First-principles data

crystal	space group	case	functional	remark	result
RhCoNb2	C2/m	-	HSE06	doubtful: it includes the strain energy of another functional's geometry	formation energy -0.10 eV/atom
(010) Ge9C surface	Cm	3.9 Å film	HSE06	-	ionization energy 4.81 eV
CsBeCl3	C2/m	(110) surface, 14.0 Å film	r2SCAN	-	electron affinity 0.57 eV
(100) SnNbTa surface	I4mm	12.3 Å film	LDA	doubtful: it includes the strain energy of another functional's geometry	surface energy 2.47 J/m2
InLa5Te4	I4/m	substitutional P impurity at the Te site, 1 in 16	PBEsol	-	substitution energy 0.09 eV
(11-20) Ag2AuPt surface	P-6m2	8.4 Å film	LDA	-	density of states within about 0.2 eV of the Fermi level 0.550 states/eV per atom
La3Bi2Te	Immm	neutral Te interstitial, 30-atom cell	PBEsol	-	density of states within about 0.4 eV of the Fermi level 0.365 states/eV per atom
Al5Ag2Sr	Immm	substitutional Cu impurity at the Ag site, 1 in 8	r2SCAN+D3(BJ)-ATM	-	density of states within about 0.4 eV of the Fermi level 0.267 states/eV per atom
(11-20) Zn2CuPdBa4 surface	P-6m2	11.2 Å film	r2SCAN	-	density of states within about 0.2 eV of the Fermi level 0.846 states/eV per atom
ZnBeS2	P-4m2	-	r2SCAN	-	lattice constant a 3.609 Å; lattice constant c 5.189 Å
(010) Al3Cu2NiHf2Sc surface	Amm2	22.3 Å film	r2SCAN+rVV10	-	work function 3.66 eV
AgBC4N4	P-43m	Cl substituting for N, 1 in 16	DD-r2SCANH	-	theoretical widest gap near the Fermi level 5.112 eV; theoretical gap between filled and empty levels 5.112 eV